Calculated properties

At the DFT (PBEsol) level, Fe substituting for Pt in A15 Nb3Pt (space group Pm-3n) (12.5% Fe) shows a unit cell dimension a of 5.115 angstrom, an average bond length at the dopant site (12 nearest neighbors) of 2.814 angstrom and a relative change in volume per atom of -0.660 %. At the DFT (PBEsol) level, In2GaAlAs4 (space group I-4) shows a unit cell dimension a of 5.890 angstrom and a lattice parameter c of 11.67 angstrom. According to r2SCAN+D3(BJ), Cl$_\text{S}$ (site 2 of 3) in ZrSnS$_3$Se (space group P3m1, No. 156) (site fraction 1/12) has a unit cell dimension a of 3.718 angstrom, a lattice parameter c of 11.95 angstrom, an average bond length at the dopant site (3 nearest neighbors) of 2.763 angstrom and a relative change in volume per atom of 0.863 %. According to DFT (LDA), Ga$_\text{Sn}$ (next to 1 Ge and 3 Sn) in GeSn$_3$ (space group P2/m, No. 10) (with 4.17% gallium) has a unit cell dimension a of 7.631 angstrom, a lattice parameter b of 4.409 angstrom, a lattice parameter c of 7.671 angstrom, an average bond length at the dopant site (4 nearest neighbors) of 2.566 angstrom and a relative change in volume per atom of -1.591 %. At the DFT (PBE) level, Pd substituting for Ag (6-fold site) in Sr2Ag5Zn5 (space group P6mm) (20% Pd) shows a unit cell dimension a of 5.722 angstrom, a lattice parameter c of 8.660 angstrom, an average bond length at the dopant site (6 nearest neighbors) of 2.751 angstrom and a relative change in volume per atom of -1.720 %. At the DFT (r2SCAN) level, O$_\text{N}$ (site 3 of 3) in Ti$_6$CN$_5$ (space group C2/m, No. 12) (with 10% oxygen) shows a unit cell dimension a of 15.61 angstrom, a lattice parameter b of 3.004 angstrom, a lattice parameter c of 5.215 angstrom, an average bond length at the dopant site (6 nearest neighbors) of 2.192 angstrom and a relative change in volume per atom of 0.279 %. At the DFT (PBEsol) level, Si$_2$GeSn (space group R3m, No. 160) shows a unit cell dimension a of 4.085 angstrom, a lattice parameter c of 20.00 angstrom, a density ρ of 4.265 g/cc, an average distance from each atom to its closest neighbor of 2.424 angstrom and a minimum pair distance r$_{min}$ (H atoms omitted) of 2.342 angstrom. According to DFT (PBEsol), rock-salt TiN (space group Fm-3m) has a unit cell dimension a of 4.205 angstrom, a density ρ of 5.529 g/cc, an average distance from each atom to its closest neighbor of 2.102 angstrom and a minimum nearest-neighbour distance of 2.102 angstrom. As measured, TiN (Fm-3m) has a = 4.25 Å (rock-salt, annealed at 1700 C) and a density of 5.4 g/cm³ (cubic, 293 K). At the rVV10 level, S$_\text{Te}$ (site 3 of 3) in tsumoite (bismuth monotelluride) (site fraction 1/18) shows a unit cell dimension a of 4.508 angstrom, a lattice parameter c of 24.35 angstrom, an average bond length at the dopant site (3 nearest neighbors) of 2.846 angstrom and a relative change in volume per atom of -1.097 %. According to DFT (PBE), P substituting for C (site 1 of 3) in SnSi4C5 (space group I-4m2) (1 in 25) has a unit cell dimension a of 3.207 angstrom, a lattice parameter c of 22.90 angstrom, an average bond length at the dopant site (4 nearest neighbors) of 2.198 angstrom and a relative change in volume per atom of 2.143 %. According to PBE+D3(BJ), SbNbS4 (space group P-6m2) has a unit cell dimension a of 3.410 angstrom and a lattice parameter c of 12.01 angstrom. At the DFT (LDA) level, InGa2SbAs2 (space group P3m1) shows a unit cell dimension a of 4.178 angstrom, a lattice parameter c of 10.25 angstrom, a density ρ of 5.636 g/cc, an average distance from each atom to its closest neighbor of 2.508 angstrom and a minimum nearest-neighbour distance of 2.421 angstrom.